[r²SCAN+U] Sr3YFe2O8 (Cm, no. 8): mean Bader basin volume (Sr) = 16.0 Å³, mean Bader basin volume (Y) = 13.2 Å³, mean Bader basin volume (Fe) = 7.0 Å³, mean Bader basin volume (O) = 13.6 Å³
[DFT-r2SCAN] La3Mn2Ge7 (Cmmm): theoretical band gap = 0.00 eV
[r²SCAN+rVV10] CsAu2AsS4 (I222, no. 23): electron density of states mass = 2.4 m_e, effective density of conduction states at 300 K = 9.2e+19 per cm³, distance to the next conduction band = 1.21 eV, hole mass = 0.80 m_e, hole density of states mass = 0.91 m_e, effective density of valence states at 300 K = 2.2e+19 per cm³
[DFT-r2SCAN] La2FeN3 (C2/c, no. 15): elastic constant (C11) = 159 GPa, elastic constant (C12) = 80.3 GPa, elastic constant (C13) = 77.5 GPa, elastic constant (C22) = 240 GPa, elastic constant (C23) = 104 GPa, elastic constant (C33) = 258 GPa
[r²SCAN+rVV10] ordered AgI0.5Br0.5 (I-42d, no. 122): nearest neighbours (Ag–Br) = 2.70 Å, nearest neighbours (Ag–I) = 2.81 Å
[r²SCAN+rVV10] PdInBi (Cmcm, no. 63): quadrupole coupling size (In) = 110 MHz, highest NQR line (In) = 17.1 MHz, field gradient Vzz (Bi) = -22.1 ×10²¹ V/m², field gradient's asymmetry (Bi) = 0.58, quadrupole coupling size (Bi) = 225 MHz, highest NQR line (Bi) = 36.5 MHz
[DFT-r2SCAN] Ba2H3I (P-3m1, no. 164): quadrupole coupling size (I) = 104 MHz, highest NQR line (I) = 31.3 MHz
[r²SCAN+rVV10] C23H16O (P-1, no. 2): distance to the next valence band = 0.01 eV
[r²SCAN+U shifted to the HSE06 gap] FeP2TeO8 (P-1, no. 2): refractive index at long wavelengths = 1.77, electronic permittivity = 3.14, refractive index at 589 nm = 1.81, birefringence at long wavelengths = 0.109, birefringence at 589 nm = 0.121, Abbe number = 30
[DFT-r2SCAN] HfZr14Ti (Amm2): magnetisation = 0.031 T, spin polarisation at Fermi level = 3 %
[DFT-r2SCAN] Hf2Pt3Ag (P4mm, no. 99): states at Fermi level with spin-orbit coupling = 0.29 per eV per atom
[DFT-r2SCAN] Sc3Rh4Sb (R-3m): wavelength (dip in reflectance) = 420 nm, reflectance (dip in reflectance) = 34 %
[DFT-r2SCAN] Ce2RuRh3P4 (P-4m2, no. 115): plasma frequency = 2.12 eV, rms Fermi velocity = 2.12 ×10⁵ m/s, resistivity times mean free path = 27.6 ×10⁻¹⁶ Ω m², lowest plasma frequency = 2.03 eV, highest plasma frequency = 2.16 eV, resistivity times mean free path along best axis = 26.9 ×10⁻¹⁶ Ω m²
[DFT-r2SCAN] BaLaIn (P4/nmm, no. 129): resistivity times mean free path along worst axis = 149 ×10⁻¹⁶ Ω m², spin polarisation of current = 41 %
[r²SCAN+U] Ag2Ni2SbO6 (C2/m): largest spin moment within a sphere = 1.53 μB
[DFT-r2SCAN] KEuP4O12 (P21/c, no. 14): hole mass (along a) = 22 m_e
[DFT-r2SCAN] Mg5Pd6Al (Immm): reflectance (450 nm) = 47 %, reflectance (550 nm) = 61 %, reflectance (633 nm) = 71 %, reflectance (650 nm) = 74 %
[DFT-r2SCAN] Mg2GaBi (P4/mmm, no. 123): plasma frequency = 7.53 eV, rms Fermi velocity = 12.9 ×10⁵ m/s, resistivity times mean free path = 11.5 ×10⁻¹⁶ Ω m², lowest plasma frequency = 7.47 eV, highest plasma frequency = 7.56 eV, resistivity times mean free path along best axis = 11.4 ×10⁻¹⁶ Ω m²
[r²SCAN shifted to the HSE06 gap] Bi2CuRuO6 (P21/c, no. 14): refractive index at 589 nm (perpendicular to the ab plane) = 0.36, refractive index at 589 nm (along b) = 3.19, refractive index at 589 nm (along a) = 3.35
[r²SCAN+rVV10] MgBe2Br6 (C2/c, no. 15): electron density of states mass = 0.38 m_e, effective density of conduction states at 300 K = 6e+18 per cm³, distance to the next conduction band = 1.06 eV, hole mass = 3.1 m_e, hole density of states mass = 4.5 m_e, effective density of valence states at 300 K = 2.4e+20 per cm³
[DFT-r2SCAN] Cs2Rb3OsO6 (C2/m): nearest neighbours (Os–O) = 1.90 Å, nearest neighbours (Rb–O) = 2.70 Å, nearest neighbours (Cs–O) = 2.94 Å
[r²SCAN+rVV10] LiCe2Br8 (C2/m, no. 12): nearest neighbours (Li–Br) = 2.69 Å, nearest neighbours (Ce–Br) = 2.86 Å
[DFT-r2SCAN] NaAg2RhF6 (R-3, no. 148): electron mass (in the ab plane) = 0.55 m_e, electron mass (along c) = 0.59 m_e
[DFT-r2SCAN] Ru2PdAl3 (P4/mmm, no. 123): theoretical band gap = 0.00 eV
[r²SCAN+rVV10] Rb3Sb2Br9 (P-3m1, no. 164): field gradient Vzz (Sb) = -3.75 ×10²¹ V/m², field gradient's asymmetry (Sb) = 0.00, quadrupole coupling size (Sb) = 49.2 MHz, highest NQR line (Sb) = 14.8 MHz
[DFT-r2SCAN] Pu2AsS (R-3m): nearest neighbours (Pu–S) = 2.88 Å, nearest neighbours (Pu–As) = 2.91 Å
[DFT-r2SCAN] Mg17IrZn11 (Cm): nearest neighbours (Ir–Zn) = 2.54 Å, nearest neighbours (Zn–Zn) = 2.58 Å, nearest neighbours (Mg–Ir) = 2.75 Å, nearest neighbours (Mg–Zn) = 2.76 Å, nearest neighbours (Mg–Mg) = 2.88 Å
[DFT-r2SCAN] LaYS2 (P4/mmm): colour CIELAB (L*) = 76, colour CIELAB (a*) = 12, colour CIELAB (b*) = 29, colour CIELAB (C*) = 31
[DFT-r2SCAN] W2IrB2 (P4/mbm): states at Fermi level with spin-orbit coupling = 0.29 per eV per atom, cohesive energy with spin-orbit coupling = 7.09 eV/atom
[DFT-r2SCAN] tetragonal ferrous chromite: mean spins with what they induce (Fe) = 3.88 μB, mean spins with what they induce (Cr) = 2.94 μB
[DFT-r2SCAN] Sr2NBr (R-3m): bulk modulus = 50 GPa
[DFT-r2SCAN] Rb2K2Sb2O5 (Cm, no. 8): r2SCAN gap without the coupling = 3.44 eV